Calculated properties

YSbO4 in I41/a by PBEsol => electron effective mass 0.39 m_e
Nb3LiO8 in C2/c by PBEsol => electron effective mass 1.40 m_e
TlCaSeBr in R3m by r2SCAN => electron effective mass 1.16 m_e
ordered Cd0.5Zn1.5SnO4 in R-3m by r2SCAN => electron effective mass 0.20 m_e
B3PAsSb in P3m1 by r2SCAN => electron effective mass 0.30 m_e
IrSF in P3m1 by r²SCAN+D3(BJ) (remark: doubtful) => electron effective mass 1.28 m_e
ordered Ca4NBiTe0.5Se0.5 in Amm2 by PBEsol => electron effective mass 0.29 m_e
IrRbCs2H6 in Fm-3m by BEEF-vdW => electron effective mass 0.71 m_e
InHgRbF6 in P312 by HISS+SOC => electron effective mass 0.70 m_e
MnK2F2Cl4 in I4/mmm by rMS-RPBEl => electron effective mass 1.79 m_e
VInF3 in Pm-3m by PBEsol+U => electron effective mass 0.39 m_e
IrLiCs2Cl6 in P-3m1 by PBEsol (remark: doubtful) => electron effective mass 1.56 m_e
AgLaLi2I6 in P-3m1 by HSE06 (remark: doubtful) => electron effective mass 0.80 m_e
ZnCs2O2 in I4/mmm by PBEsol => electron effective mass 0.49 m_e
CdLi2GeS2Se2 in C2 by LDA => electron effective mass 0.20 m_e
ordered SiSe1.5S0.5 in C2 by PBEsol+D3(BJ) => electron effective mass 0.41 m_e
ZnCa3N2O in P4/mmm by TM => electron effective mass 1.04 m_e
YHBr2 in P63/mmc by rSCAN => electron effective mass 1.04 m_e
ordered In0.25Ga0.25Al0.5Sb in P-4m2 by LAK => electron effective mass 0.06 m_e
Pb2P2Te5 in P-3m1 by sX-LDA (remark: doubtful: the gap is so narrow that the bands may be inverted) => electron effective mass 0.10 m_e
GaNa2F5 in P4/mmm by AK13 => electron effective mass 1.10 m_e
Cd2MgSeTe2 in Cm by LDA => electron effective mass 0.08 m_e
FeCsF6 in R-3m by r2SCAN (remark: doubtful) => electron effective mass 6.63 m_e
GaBr2I in P-1 by BEEF-vdW => electron effective mass 1.66 m_e